At the r²SCAN level, Ca5 Cu4 Pd1 (space group P4/mmm, No. 123) (on the lattice of Ca5PdAg4) shows a calculated band-gap energy of 0.00 eV.